First-principles data

formula, symmetry, method, result
rhombohedral ordered Cd0.2Zn0.8O, "R3m, rhombohedral", r²SCAN, electron band mass 0.14 m0
orthorhombic ScZrNi2, "Amm2, orthorhombic", PBEsol, bulk modulus B0 127 GPa